Computed values

Pt2PdCoO6 (#65) was studied in r²SCAN+U shifted to the HSE06 gap, where its n∞ equals 2.77, its electronic contribution to the dielectric constant equals 7.69, its optical constant n at 589 nm equals 3.02, its long-wavelength Δn equals 0.122, its birefringence at a wavelength of 589 nm equals 0.265 and its energy at which direct absorption first reaches 1 per micrometre equals 2.43 eV.
Na3H2At (#139) was studied in r²SCAN shifted to the HSE06 gap, where its n∞ equals 1.86, its electronic contribution to the dielectric constant equals 3.46, its optical constant n at 589 nm equals 1.93, its long-wavelength Δn equals 0.006, its birefringence at a wavelength of 589 nm equals 0.011 and its Abbe no. equals 18.
Within r²SCAN shifted to the HSE06 gap + SOC, Pb3Si2B6O16 (#2) is found to have a n∞ of 1.89, an electronic contribution to the dielectric constant of 3.57, an optical constant n at 589 nm of 1.93, a long-wavelength Δn of 0.033, a birefringence at a wavelength of 589 nm of 0.035 and an Abbe no. of 35.
Within r²SCAN+U shifted to the HSE06 gap, Co5Ca6O15 (#5) is found to have a n∞ of 2.28, an electronic contribution to the dielectric constant of 5.18, an optical constant n at 589 nm of 2.44, a long-wavelength Δn of 0.259, a birefringence at a wavelength of 589 nm of 0.330 and an energy at which direct absorption first reaches 1 per micrometre of 2.62 eV.
Cu3Mo2O10H2 (#14) was studied in r²SCAN shifted to the HSE06 gap, where its n∞ equals 1.95, its electronic contribution to the dielectric constant equals 3.82, its optical constant n at 589 nm equals 2.00, its long-wavelength Δn equals 0.062, its birefringence at a wavelength of 589 nm equals 0.066 and its Abbe no. equals 28. In the lab, it shows a refractive index of 2.002 (lindgrenite, at 589 nm).
Within r²SCAN shifted to the HSE06 gap, Cu3Er2CsSe5 (#63) is found to have a n∞ of 2.70, an electronic contribution to the dielectric constant of 7.27, an optical constant n at 589 nm of 3.03, a long-wavelength Δn of 0.111, a birefringence at a wavelength of 589 nm of 0.184 and an energy at which direct absorption first reaches 1 per micrometre of 2.42 eV.
Within r²SCAN+U+rVV10 shifted to the HSE06 gap, MoS2O8 (#2) is found to have a n∞ of 1.91, an electronic contribution to the dielectric constant of 3.64, an optical constant n at 589 nm of 2.48, a long-wavelength Δn of 0.426, a birefringence at a wavelength of 589 nm of 1.710 and an energy at which direct absorption first reaches 1 per micrometre of 2.04 eV.
Within r²SCAN+rVV10 shifted to the HSE06 gap, RbK2GeSe3 (C2/m) is found to have a n∞ of 2.09, an electronic contribution to the dielectric constant of 4.37, an optical constant n at 589 nm of 2.22, a long-wavelength Δn of 0.082, a birefringence at a wavelength of 589 nm of 0.060 and an Abbe no. of 9.6.
Zn2NBr (#33) was studied in r²SCAN shifted to the HSE06 gap, where its n∞ equals 2.13, its electronic contribution to the dielectric constant equals 4.55, its optical constant n at 589 nm equals 2.20, its long-wavelength Δn equals 0.049, its birefringence at a wavelength of 589 nm equals 0.049 and its Abbe no. equals 22.
Within r²SCAN+rVV10 shifted to the HSE06 gap, CsK4AgP2 (P63/mmc) is found to have a n∞ of 2.39, an electronic contribution to the dielectric constant of 5.71, an optical constant n at 589 nm of 3.05, a long-wavelength Δn of 0.381, a birefringence at a wavelength of 589 nm of 0.875 and an energy at which direct absorption first reaches 1 per micrometre of 1.84 eV.
GaTlNa2Br4 (#10) was studied in r²SCAN+rVV10 shifted to the HSE06 gap, where its n∞ equals 2.01, its electronic contribution to the dielectric constant equals 4.03, its optical constant n at 589 nm equals 2.09, its long-wavelength Δn equals 0.063, its birefringence at a wavelength of 589 nm equals 0.075 and its Abbe no. equals 17.
Within r²SCAN shifted to the HSE06 gap, KPuO11N3 (#15) is found to have a n∞ of 1.70, an electronic contribution to the dielectric constant of 2.88, an optical constant n at 589 nm of 1.73, a long-wavelength Δn of 0.133, a birefringence at a wavelength of 589 nm of 0.152 and an Abbe no. of 31.